First-principles data

| Formula | Symmetry | Theory | Incompressibility [GPa] |
|---|---|---|---|
| trigonal Cd2AsCl | P3m1 | PET-OMat-S (machine-learned potential) | 24 |